Computed values

Formula & Space group & Method & Formation energy [eV per atom] \\
\hline
orthorhombic EuV$_{2}$O$_{6}$(IO$_{3}$) & #57 & r2SCAN & -2.1 \\
orthorhombic Sc$_{2}$ZrCo & #62 & r2SCAN & -0.1 \\
In5Sn & C2/m & r2SCAN & 0.0 \\
rhombohedral TbCoH$_{6}$ & #166 & r2SCAN & -0.4 \\
Ru2Ir & Cm & r2SCAN & 0.0 \\
orthorhombic CuCoF$_{5}$ & #71 & r2SCAN+U & -1.9 \\
rhombohedral Mg$_{2}$AgAu$_{4}$Al & #166 & r2SCAN & -0.4 \\
FrCuCl6 & P-1 & r2SCAN+rVV10 & -0.9 \\
triclinic YNaP2Se6 & #2 & r2SCAN+rVV10 & -0.9 \\
tetragonal Ti$_{3}$MnRu$_{4}$ & #123 & r2SCAN & -0.6 \\
rhombohedral Zr$_{2}$MnIr$_{3}$ & #166 & r2SCAN & -0.8 \\
CaReO4I & C2/m & r2SCAN+rVV10 & -2.1 \\